Relaxed structures from a DFT study of Cu on Ir's site at the 1/2⟨110⟩ 60° dislocation in Ir (Fm-3m)

They can include metastable forms and reference structures, such as a clean host or a free molecule. Learned potentials proposed many of the starting structures, and made any amorphous part.

The defect in the dipole's cell (CuIr629), relaxed in PBEsol with the first 423 atoms held:
630
Lattice="41.2196 0 -0.6772 1.2199 26.5685 0.7014 0 0 8.1259" pbc="T T T"
Ir 29.19 1.041 -0.292
Ir 24.336 1.26 -0.314
Ir 35.643 3.057 -0.193
Ir 30.854 3.17 -0.224
Ir 26.027 3.374 -0.24
Ir 32.51 5.323 -0.163
Ir 27.737 5.492 -0.171
Ir 22.82 5.698 -0.175
Ir 40.429 3.069 -0.131
Ir 37.247 5.254 -0.142
Ir 34.148 7.5 -0.118
Ir 38.822 7.468 -0.115
Ir 29.502 7.641 -0.119
Ir 24.94 7.872 -0.109
Ir 20.484 8.04 -0.073
Ir 26.536 10.019 -0.053
Ir 16.011 7.983 0.024
Ir 21.998 10.23 -0.01
Ir 28.119 12.183 -0.007
Ir 23.564 12.403 0.025
Ir 17.475 10.246 0.074
Ir 19.005 12.484 0.07
Ir 25.146 14.57 0.064
Ir 15.953 14.682 0.139
Ir 20.551 14.695 0.09
Ir 22.118 16.889 0.12
Ir 12.946 10.178 0.213
Ir 14.444 12.432 0.158
Ir 11.351 14.57 0.23
Ir 23.715 19.074 0.159
Ir 25.382 21.24 0.206
Ir 11.497 7.925 0.259
Ir 9.859 12.287 0.304
Ir 27.056 23.379 0.269
Ir 28.732 25.497 0.338
Ir 23.893 25.694 0.313
Ir 8.376 9.992 0.387
Ir 5.27 12.09 0.448
Ir 6.76 14.384 0.36
Ir 2.274 7.549 0.544
Ir 6.922 7.704 0.468
Ir 3.773 9.811 0.503
Ir 2.463 0.949 0.604
Ir 3.997 3.19 0.607
Ir 0.762 5.301 0.563
Ir 5.506 5.436 0.586
Ir 7.292 1.122 0.678
Ir 8.803 3.365 0.669
Ir 10.305 5.602 0.677
Ir 12.145 1.304 0.775
Ir 17.028 1.386 0.948
Ir 13.699 3.519 0.879
Ir 21.9 1.357 1.022
Ir 18.641 3.585 1.041
Ir 26.766 1.15 1.052
Ir 33.252 3.097 1.143
Ir 28.447 3.265 1.122
Ir 23.597 3.489 1.104
Ir 15.245 5.711 1.092
Ir 38.034 3.048 1.187
Ir 34.88 5.274 1.2
Ir 39.614 5.263 1.228
Ir 30.131 5.398 1.186
Ir 25.317 5.599 1.183
Ir 20.22 5.746 1.175
Ir 36.484 7.469 1.239
Ir 41.159 7.496 1.235
Ir 31.819 7.558 1.235
Ir 27.206 7.746 1.238
Ir 18.258 8.008 1.315
Ir 22.705 7.995 1.259
Ir 28.818 9.905 1.289
Ir 24.265 10.141 1.319
Ir 19.733 10.259 1.379
Ir 25.842 12.299 1.363
Ir 21.284 12.469 1.398
Ir 22.851 14.649 1.43
Ir 6.988 25.452 1.382
Ir 13.752 7.978 1.495
Ir 15.216 10.219 1.49
Ir 16.726 12.467 1.462
Ir 13.652 14.636 1.533
Ir 18.251 14.704 1.465
Ir 24.428 16.827 1.468
Ir 15.171 16.891 1.512
Ir 19.802 16.921 1.481
Ir 12.038 19.034 1.535
Ir 26.037 19 1.513
Ir 16.707 19.131 1.51
Ir 21.382 19.122 1.511
Ir 8.789 21.141 1.481
Ir 13.537 21.285 1.504
Ir 18.272 21.353 1.531
Ir 10.291 23.387 1.456
Ir 15.081 23.522 1.514
Ir 11.82 25.629 1.454
Ir 12.154 12.372 1.579
Ir 9.054 14.484 1.645
Ir 10.546 16.768 1.584
Ir 7.398 18.868 1.626
Ir 23.007 21.306 1.554
Ir 24.653 23.467 1.613
Ir 19.867 23.557 1.579
Ir 16.652 25.742 1.564
Ir 21.483 25.749 1.647
Ir 9.222 7.81 1.74
Ir 10.664 10.097 1.656
Ir 7.565 12.187 1.735
Ir 26.309 25.604 1.682
Ir 6.079 9.893 1.807
Ir 1.602 3.119 1.934
Ir 3.131 5.362 1.928
Ir 4.603 7.618 1.871
Ir 4.875 1.031 1.997
Ir 6.399 3.274 1.99
Ir 7.892 5.521 1.958
Ir 9.719 1.218 2.072
Ir 11.224 3.461 2.081
Ir 14.583 1.353 2.225
Ir 19.468 1.397 2.347
Ir 16.165 3.555 2.34
Ir 12.782 5.647 2.277
Ir 29.19 1.041 2.416
Ir 24.336 1.26 2.395
Ir 21.138 3.581 2.435
Ir 35.643 3.057 2.515
Ir 30.854 3.17 2.485
Ir 26.027 3.374 2.469
Ir 32.51 5.323 2.546
Ir 27.737 5.492 2.538
Ir 17.706 5.741 2.507
Ir 22.82 5.698 2.534
Ir 40.429 3.069 2.577
Ir 37.247 5.254 2.567
Ir 34.148 7.5 2.59
Ir 38.822 7.468 2.594
Ir 29.502 7.641 2.589
Ir 24.94 7.872 2.6
Ir 20.484 8.04 2.636
Ir 16.011 7.983 2.732
Ir 26.536 10.019 2.656
Ir 21.998 10.23 2.698
Ir 28.119 12.183 2.702
Ir 23.564 12.403 2.733
Ir 4.559 25.355 2.693
Ir 17.475 10.246 2.783
Ir 19.005 12.484 2.778
Ir 25.146 14.57 2.772
Ir 15.953 14.682 2.848
Ir 20.551 14.695 2.799
Ir 17.486 16.921 2.847
Ir 22.118 16.889 2.828
Ir 11.166 21.22 2.848
Ir 7.888 23.301 2.78
Ir 12.688 23.464 2.837
Ir 9.407 25.544 2.772
Ir 12.946 10.178 2.922
Ir 14.444 12.432 2.867
Ir 11.351 14.57 2.938
Ir 12.857 16.839 2.896
Ir 9.711 18.96 2.923
Ir 14.371 19.093 2.871
Ir 19.045 19.142 2.863
Ir 23.715 19.074 2.867
Ir 25.382 21.24 2.915
Ir 15.905 21.333 2.87
Ir 20.639 21.343 2.898
Ir 17.475 23.554 2.904
Ir 14.233 25.7 2.857
Ir 11.497 7.925 2.968
Ir 9.859 12.287 3.013
Ir 8.244 16.68 2.993
Ir 27.056 23.379 2.977
Ir 22.258 23.529 2.953
Ir 28.732 25.497 3.046
Ir 23.893 25.694 3.022
Ir 19.07 25.762 2.969
Ir 8.376 9.992 3.096
Ir 6.76 14.384 3.069
Ir 6.922 7.704 3.177
Ir 3.773 9.811 3.212
Ir 5.27 12.09 3.156
Ir 2.463 0.949 3.312
Ir 3.997 3.19 3.316
Ir 0.762 5.301 3.272
Ir 5.506 5.436 3.295
Ir 2.274 7.549 3.253
Ir 7.292 1.122 3.386
Ir 8.803 3.365 3.377
Ir 10.305 5.602 3.386
Ir 12.145 1.304 3.484
Ir 13.699 3.519 3.587
Ir 17.028 1.386 3.657
Ir 21.9 1.357 3.731
Ir 18.641 3.585 3.749
Ir 26.766 1.15 3.761
Ir 28.447 3.265 3.831
Ir 23.597 3.489 3.813
Ir 15.245 5.711 3.801
Ir 38.034 3.048 3.895
Ir 33.252 3.097 3.852
Ir 34.88 5.274 3.908
Ir 39.614 5.263 3.937
Ir 30.131 5.398 3.894
Ir 25.317 5.599 3.892
Ir 20.22 5.746 3.883
Ir 36.484 7.469 3.947
Ir 41.159 7.496 3.944
Ir 31.819 7.558 3.943
Ir 27.206 7.746 3.947
Ir 18.258 8.008 4.023
Ir 22.705 7.995 3.968
Ir 28.818 9.905 3.998
Ir 24.265 10.141 4.028
Ir 19.733 10.259 4.088
Ir 25.842 12.299 4.071
Ir 21.284 12.469 4.106
Ir 22.851 14.649 4.139
Ir 6.988 25.452 4.091
Ir 13.752 7.978 4.203
Ir 15.216 10.219 4.199
Ir 16.726 12.467 4.17
Ir 13.652 14.636 4.241
Ir 18.251 14.704 4.174
Ir 24.428 16.827 4.177
Ir 15.171 16.891 4.221
Ir 19.802 16.921 4.19
Ir 12.038 19.034 4.244
Ir 26.037 19 4.222
Ir 16.707 19.132 4.218
Ir 21.382 19.122 4.219
Ir 8.789 21.141 4.19
Ir 13.537 21.285 4.213
Ir 18.272 21.353 4.239
Ir 10.291 23.387 4.164
Ir 15.081 23.522 4.222
Ir 11.82 25.629 4.163
Ir 12.154 12.372 4.288
Ir 10.546 16.768 4.292
Ir 7.398 18.868 4.335
Ir 23.007 21.306 4.263
Ir 24.653 23.467 4.322
Ir 19.867 23.557 4.287
Ir 16.652 25.742 4.273
Ir 9.222 7.81 4.449
Ir 10.664 10.097 4.365
Ir 7.565 12.187 4.444
Ir 9.054 14.484 4.353
Ir 26.309 25.604 4.39
Ir 21.483 25.749 4.355
Ir 6.079 9.893 4.516
Ir 1.602 3.119 4.642
Ir 3.131 5.362 4.637
Ir 4.603 7.618 4.579
Ir 4.875 1.031 4.705
Ir 6.399 3.274 4.699
Ir 7.892 5.521 4.667
Ir 9.719 1.218 4.78
Ir 11.224 3.461 4.79
Ir 14.583 1.353 4.933
Ir 16.165 3.555 5.048
Ir 12.782 5.647 4.985
Ir 29.19 1.041 5.125
Ir 24.336 1.26 5.103
Ir 19.468 1.397 5.056
Ir 21.138 3.581 5.144
Ir 35.643 3.057 5.224
Ir 30.854 3.17 5.194
Ir 26.027 3.374 5.178
Ir 27.737 5.492 5.246
Ir 17.706 5.741 5.216
Ir 22.82 5.698 5.243
Ir 40.429 3.069 5.286
Ir 32.51 5.323 5.254
Ir 37.247 5.254 5.275
Ir 34.148 7.5 5.299
Ir 38.822 7.468 5.302
Ir 29.502 7.641 5.298
Ir 24.94 7.872 5.308
Ir 20.484 8.04 5.344
Ir 16.011 7.983 5.441
Ir 26.536 10.019 5.365
Ir 21.998 10.23 5.407
Ir 28.119 12.183 5.411
Ir 23.564 12.403 5.442
Ir 4.559 25.355 5.402
Ir 17.475 10.246 5.492
Ir 19.005 12.484 5.487
Ir 25.146 14.57 5.481
Ir 20.551 14.695 5.508
Ir 22.118 16.889 5.537
Ir 7.888 23.301 5.489
Ir 12.688 23.464 5.546
Ir 9.407 25.544 5.481
Ir 12.946 10.178 5.63
Ir 14.444 12.432 5.576
Ir 11.351 14.57 5.647
Ir 15.953 14.682 5.556
Ir 12.857 16.839 5.605
Ir 17.486 16.921 5.556
Ir 9.711 18.96 5.631
Ir 14.371 19.093 5.58
Ir 19.045 19.142 5.572
Ir 23.715 19.074 5.576
Ir 11.166 21.22 5.557
Ir 25.382 21.24 5.623
Ir 15.905 21.333 5.579
Ir 20.639 21.343 5.607
Ir 17.475 23.554 5.613
Ir 14.233 25.7 5.565
Ir 11.497 7.925 5.676
Ir 9.859 12.287 5.722
Ir 8.244 16.68 5.702
Ir 27.056 23.379 5.686
Ir 22.258 23.529 5.662
Ir 23.893 25.694 5.73
Ir 19.07 25.762 5.678
Ir 8.376 9.992 5.804
Ir 6.76 14.384 5.778
Ir 28.732 25.497 5.755
Ir 6.922 7.704 5.885
Ir 3.773 9.811 5.921
Ir 5.27 12.09 5.865
Ir 2.463 0.949 6.021
Ir 3.997 3.19 6.024
Ir 0.762 5.301 5.981
Ir 5.506 5.436 6.003
Ir 2.274 7.549 5.961
Ir 7.292 1.122 6.095
Ir 8.803 3.365 6.086
Ir 10.305 5.602 6.094
Ir 12.145 1.304 6.192
Ir 13.699 3.519 6.296
Ir 17.028 1.386 6.366
Ir 21.9 1.357 6.439
Ir 26.766 1.15 6.47
Ir 28.447 3.265 6.539
Ir 23.597 3.489 6.521
Ir 18.641 3.585 6.458
Ir 15.245 5.711 6.509
Ir 38.034 3.048 6.604
Ir 33.252 3.097 6.561
Ir 34.88 5.274 6.617
Ir 39.614 5.263 6.645
Ir 30.131 5.398 6.603
Ir 25.317 5.599 6.6
Ir 20.22 5.746 6.592
Ir 36.484 7.469 6.656
Ir 41.159 7.496 6.652
Ir 31.819 7.558 6.652
Ir 27.206 7.746 6.655
Ir 18.258 8.008 6.732
Ir 22.705 7.995 6.677
Ir 28.818 9.905 6.707
Ir 24.265 10.141 6.737
Ir 19.733 10.259 6.796
Ir 25.842 12.299 6.78
Ir 21.284 12.469 6.815
Ir 22.851 14.649 6.848
Ir 6.988 25.452 6.799
Ir 13.752 7.978 6.912
Ir 15.216 10.219 6.908
Ir 16.726 12.467 6.879
Ir 18.251 14.704 6.882
Ir 24.428 16.827 6.886
Ir 15.171 16.891 6.929
Ir 19.802 16.921 6.899
Ir 26.037 19 6.931
Ir 16.707 19.132 6.927
Ir 21.382 19.122 6.928
Ir 8.789 21.141 6.899
Ir 13.537 21.285 6.922
Ir 18.272 21.353 6.948
Ir 10.291 23.387 6.873
Ir 15.081 23.522 6.931
Ir 11.82 25.629 6.871
Ir 12.154 12.372 6.997
Ir 13.652 14.636 6.95
Ir 10.546 16.768 7.001
Ir 7.398 18.868 7.043
Ir 12.038 19.034 6.952
Ir 23.007 21.306 6.971
Ir 24.653 23.467 7.03
Ir 19.867 23.557 6.996
Ir 16.652 25.742 6.982
Ir 10.664 10.097 7.074
Ir 9.054 14.484 7.062
Ir 26.309 25.604 7.099
Ir 21.483 25.749 7.064
Ir 9.222 7.81 7.158
Ir 6.079 9.893 7.224
Ir 7.565 12.187 7.153
Ir 3.131 5.362 7.346
Ir 4.603 7.618 7.288
Ir 4.875 1.031 7.414
Ir 1.602 3.119 7.351
Ir 6.399 3.274 7.407
Ir 7.892 5.521 7.376
Ir 9.719 1.218 7.489
Ir 11.224 3.461 7.498
Ir 14.583 1.353 7.642
Ir 12.782 5.647 7.694
Ir 19.468 1.397 7.765
Ir 16.165 3.555 7.757
Ir 21.138 3.581 7.852
Ir 17.706 5.741 7.925
Ir 4.559 25.355 8.11
Ir 7.888 23.301 8.198
Ir 9.407 25.544 8.19
Ir 12.857 16.839 8.313
Ir 17.486 16.921 8.265
Ir 9.711 18.96 8.34
Ir 14.371 19.093 8.289
Ir 19.045 19.142 8.28
Ir 11.166 21.22 8.266
Ir 15.905 21.333 8.287
Ir 20.639 21.343 8.316
Ir 12.688 23.464 8.254
Ir 17.475 23.554 8.321
Ir 14.233 25.7 8.274
Ir 8.244 16.68 8.411
Ir 22.258 23.529 8.371
Ir 19.07 25.762 8.387
Ir 34.021 0.872 -0.26
Ir 38.846 0.853 -0.191
Ir 35.734 9.691 -0.086
Ir 40.367 9.7 -0.111
Ir 31.113 9.81 -0.073
Ir 37.291 11.901 -0.065
Ir 38.824 14.129 -0.057
Ir 40.324 16.387 -0.077
Ir 41.79 18.632 -0.055
Ir 32.695 11.992 -0.032
Ir 34.268 14.153 0.002
Ir 29.712 14.356 0.037
Ir 35.83 16.322 0.025
Ir 31.299 16.518 0.081
Ir 26.73 16.742 0.108
Cu 37.317 18.579 0.097
Ir 32.894 18.66 0.137
Ir 28.347 18.904 0.157
Ir 35.215 20.862 0.219
Ir 30.176 21.05 0.211
Ir 40.216 20.873 0.266
Ir 36.827 22.998 0.339
Ir 31.898 23.161 0.285
Ir 3.661 16.478 0.443
Ir 38.455 25.211 0.427
Ir 33.595 25.281 0.365
Ir 2.171 14.212 0.514
Ir 41.775 23.067 0.463
Ir 0.67 11.953 0.551
Ir 36.43 0.845 1.12
Ir 31.609 0.943 1.074
Ir 33.419 9.737 1.275
Ir 38.051 9.681 1.259
Ir 34.99 11.918 1.309
Ir 39.591 11.909 1.262
Ir 30.402 12.075 1.334
Ir 36.548 14.117 1.333
Ir 41.103 14.161 1.251
Ir 38.072 16.348 1.33
Ir 2.13 25.275 1.275
Ir 31.989 14.244 1.375
Ir 27.432 14.468 1.406
Ir 33.569 16.409 1.411
Ir 39.509 18.615 1.373
Ir 3.977 20.983 1.358
Ir 5.482 23.21 1.392
Ir 29.02 16.636 1.452
Ir 35.13 18.57 1.468
Ir 30.631 18.788 1.504
Ir 32.628 20.941 1.568
Ir 37.771 20.854 1.594
Ir 27.769 21.152 1.564
Ir 29.471 23.274 1.631
Ir 5.948 16.579 1.71
Ir 34.342 23.049 1.658
Ir 39.315 23.042 1.739
Ir 36.026 25.216 1.747
Ir 31.159 25.387 1.703
Ir 4.465 14.288 1.793
Ir 2.833 18.653 1.848
Ir 40.905 25.238 1.843
Ir 0.048 0.884 1.905
Ir 1.461 9.747 1.894
Ir 2.971 12.012 1.859
Ir 1.379 16.411 1.882
Ir 34.019 0.872 2.449
Ir 1.476 20.937 2.422
Ir 38.847 0.853 2.518
Ir 35.734 9.692 2.623
Ir 40.367 9.703 2.599
Ir 31.113 9.811 2.636
Ir 37.291 11.893 2.643
Ir 38.825 14.131 2.649
Ir 40.332 16.383 2.631
Ir 41.787 18.625 2.634
Ir 32.692 11.984 2.677
Ir 34.267 14.156 2.709
Ir 29.712 14.354 2.745
Ir 35.83 16.354 2.73
Ir 3.047 23.112 2.673
Ir 31.296 16.513 2.789
Ir 26.731 16.742 2.817
Ir 32.886 18.648 2.83
Ir 37.307 18.584 2.834
Ir 6.395 21.055 2.812
Ir 28.351 18.905 2.866
Ir 35.209 20.868 2.927
Ir 30.171 21.049 2.92
Ir 40.226 20.881 2.975
Ir 36.827 23.008 3.049
Ir 31.897 23.16 2.994
Ir 5.101 18.756 3.076
Ir 38.459 25.212 3.135
Ir 33.593 25.282 3.074
Ir 2.171 14.214 3.222
Ir 3.661 16.479 3.151
Ir 41.775 23.071 3.171
Ir 0.67 11.952 3.26
Ir 36.43 0.845 3.829
Ir 31.608 0.942 3.784
Ir 33.42 9.737 3.984
Ir 38.052 9.679 3.967
Ir 34.992 11.923 4.016
Ir 39.587 11.926 3.971
Ir 30.401 12.074 4.043
Ir 36.547 14.116 4.041
Ir 41.105 14.162 3.96
Ir 38.087 16.344 4.042
Ir 2.131 25.275 3.983
Ir 31.989 14.243 4.084
Ir 27.434 14.469 4.114
Ir 33.563 16.404 4.123
Ir 39.553 18.616 4.096
Ir 3.971 20.98 4.067
Ir 5.48 23.209 4.101
Ir 29.022 16.638 4.16
Ir 35.088 18.572 4.188
Ir 30.655 18.792 4.216
Ir 32.633 20.937 4.274
Ir 37.767 20.857 4.314
Ir 27.769 21.152 4.273
Ir 29.47 23.275 4.339
Ir 5.947 16.58 4.418
Ir 39.316 23.041 4.448
Ir 34.336 23.051 4.365
Ir 31.158 25.387 4.412
Ir 4.465 14.289 4.501
Ir 36.027 25.211 4.455
Ir 0.048 0.885 4.614
Ir 1.461 9.748 4.603
Ir 2.971 12.012 4.568
Ir 1.381 16.411 4.59
Ir 2.813 18.655 4.563
Ir 40.906 25.24 4.553
Ir 1.469 20.937 5.129
Ir 34.02 0.873 5.158
Ir 38.848 0.853 5.226
Ir 35.734 9.692 5.332
Ir 40.366 9.702 5.305
Ir 31.114 9.811 5.345
Ir 40.338 16.381 5.34
Ir 37.291 11.894 5.352
Ir 32.692 11.983 5.384
Ir 38.826 14.126 5.359
Ir 34.266 14.155 5.42
Ir 41.791 18.633 5.372
Ir 3.044 23.111 5.383
Ir 29.712 14.355 5.454
Ir 35.829 16.352 5.451
Ir 31.296 16.515 5.5
Ir 26.731 16.742 5.524
Ir 37.319 18.553 5.47
Ir 6.395 21.055 5.52
Ir 32.891 18.657 5.58
Ir 28.35 18.904 5.574
Ir 35.203 20.871 5.637
Ir 30.176 21.049 5.628
Ir 40.212 20.879 5.686
Ir 31.898 23.161 5.701
Ir 5.099 18.758 5.783
Ir 36.831 23.01 5.76
Ir 38.458 25.21 5.844
Ir 33.594 25.282 5.781
Ir 2.17 14.213 5.932
Ir 3.66 16.479 5.859
Ir 41.768 23.068 5.88
Ir 0.67 11.953 5.968
Ir 36.431 0.845 6.537
Ir 31.608 0.943 6.493
Ir 33.419 9.737 6.693
Ir 38.051 9.682 6.676
Ir 34.992 11.92 6.723
Ir 39.591 11.91 6.682
Ir 36.548 14.118 6.748
Ir 41.102 14.161 6.671
Ir 38.082 16.347 6.75
Ir 2.128 25.274 6.692
Ir 30.402 12.077 6.752
Ir 31.989 14.245 6.791
Ir 27.433 14.468 6.823
Ir 33.569 16.408 6.833
Ir 39.518 18.623 6.83
Ir 3.978 20.983 6.777
Ir 5.482 23.21 6.809
Ir 29.02 16.636 6.869
Ir 35.148 18.567 6.908
Ir 30.63 18.789 6.924
Ir 37.725 20.833 7.029
Ir 32.632 20.943 6.984
Ir 27.77 21.152 6.981
Ir 29.47 23.274 7.048
Ir 5.947 16.579 7.126
Ir 34.342 23.053 7.075
Ir 31.158 25.387 7.12
Ir 4.465 14.288 7.209
Ir 39.299 23.033 7.156
Ir 36.026 25.217 7.165
Ir 0.045 0.882 7.323
Ir 1.461 9.747 7.311
Ir 2.971 12.012 7.276
Ir 1.381 16.412 7.301
Ir 2.833 18.654 7.268
Ir 40.896 25.232 7.262
Ir 1.47 20.935 7.835
Ir 3.045 23.111 8.091
Ir 6.396 21.055 8.229
Ir 5.101 18.757 8.494
